HfO2(-111) (monoclinic, clean surface), Cl atom (in Cl3Ti; bonded to Ti, and to Hf of the surface) of the adsorbed product of the step TiCl3* → TiCl2* + Cl* (earlier: TiCl4 dissociates at its bond to Cl), coverage 0.76 per nm² by PBEsol ΔSCF on r²SCAN+rVV10 geometries (remark: not checked against measurements; the product may have lower forms) → Cl 2p3/2 BE shift (reference: Cl attached to Ti in TiCl4 vapor) -1.46 eV